With r2SCAN+U, we obtain for VMg2O3 (P-3m1) a ρ_calc of 4.28 g cm⁻³ and an energy relative to the most stable decomposition products of -1 meV/atom.
With hybrid DFT (HSE06), we obtain for Na2KBN2 (I4/mmm) a computed minimum direct band gap of 3.52 eV.
Experimentally, V2Ca3O8 (II, trigonal, R3c) has a density of 3.172 g/cm³. With DFT (r2SCAN), we obtain for V2Ca3O8 (C2/m) a ρ_calc of 3.46 g cm⁻³, an energy relative to the most stable decomposition products of 0 meV/atom and an atomization energy per atom of 6.01 eV atom⁻¹.
Calculations on Ir2LuSi (I4_1/amd) with DFT (r2SCAN) yield a shear modulus μ of 66 GPa and a Young's modulus E of 177 GPa.
Calculations on the (103) surface of Ce3Ta2N6 (I4/mmm) with DFT (r2SCAN) yield a ΔE_F* (r2SCAN) of -3.364 eV.
Calculations on the (100) surface of RbCuTe2 (P4/nmm) with r2SCAN+rVV10 yield a vacuum work function of 4.24 eV.
Calculations on Ba2O2F2 (C2/m) with derived from r2SCAN, and from the RPA on the lowest face (on RPBE's orbitals, with r2SCAN's relaxation) yield a RPA Griffith toughness of 0.252 MPa √m.
Calculations on interstitial Ar in Zn2SiO4 (Pbca) with DFT (r2SCAN) (remark: with the framework broken) yield an interstitial argon binding energy of -3.76 eV.
With DFT (r2SCAN), we obtain for a neutral vacancy on the Ir sublattice in Ir2Pr2Li (Immm) (remark: 4f moments left out) a M_tot(with vacancy) − M_tot(pristine) of 0.00 μB.
With DFT (r2SCAN), we obtain for a (001) slab of Be2CaN2 (I4/mcm) a surface energy per unit area of 1.09 J m⁻².
With DFT (r2SCAN), we obtain for ZnRh3Mg4 (I4/mmm) a cell volume per atom of 15.1 Å³ per atom.
Calculations on Hg7Pt2Cs3 (I4/mmm) with r2SCAN+rVV10 yield an enthalpy of formation of -0.28 eV atom⁻¹.
With DFT (r2SCAN), we obtain for a (100) slab of PdAsSe (P2_13) a vacuum work function of 5.04 eV.
Calculations on the (012) surface of Ca2TiRuO6 (P21/c) with DFT (r2SCAN) yield a surface energy per unit area of 1.54 J m⁻².
With DFT (r2SCAN), we obtain for a (010) slab of Ni5Ge3 (C2/c) (spin-restricted) a surface energy per unit area of 1.63 J m⁻².
Calculations on Be16Si16BiAs31 (C2) with r2SCAN, without spin-orbit coupling, at 300 K yield an electron density-of-states effective mass of 0.75 m_e and a hole density-of-states effective mass of 0.73 m_e.
With DFT (r2SCAN), we obtain for YCuGa2 (Cmmm) a shear modulus μ of 54 GPa and a Young's modulus E of 135 GPa.
Calculations on the (0001) surface of rhombohedral BiAlO3 (R3c) with DFT (r2SCAN) yield a surface energy per unit area of 1.10 J m⁻².
With DFT (r2SCAN), we obtain for MnGe15Te8Se8 (P1) an enthalpy of formation of -0.12 eV atom⁻¹.
Calculations on the (12-1) surface of Gd7YGa8O24 (Cm) with DFT (r2SCAN) yield a surface energy per unit area of 1.40 J m⁻².
With DFT (r2SCAN), we obtain for Al2Ga2Mn3 (P4/mmm) a bulk modulus B0 of 78 GPa.
Calculations on Co2ZrSi2 (I4/mmm) with DFT (r2SCAN) yield a ρ_calc of 6.63 g cm⁻³, an energy relative to the most stable decomposition products of -57 meV/atom, an atomization energy per atom of 5.64 eV atom⁻¹ and an electronic DOS g(EF) of 0.41 per eV per atom.
With DD-r2SCANH with spin-orbit coupling, we obtain for La2Sr2O5 (Cmcm) a computed electronic band gap of 5.60 eV.
With DFT (r2SCAN), we obtain for Ti6CN5 (C2/m) an enthalpy of formation of -1.81 eV atom⁻¹.